{"compound": "Sn7Cl2F12", "space_group": "P-6", "method": "r2SCAN", "electrons per atom (filled shells, F 2p)": 5.6, "band centre from the valence band top (filled shells, F 2p) [eV]": -4.46}